First-principles data

ωB97X-D3(BJ) gives gaseous Ni(NMe2)2⁻ (doublet, anion of: bis(dimethylamido)nickel) a Ni-N distance (center to ligand) of 1.845 Å and a N-Ni-N angle of 180 degrees.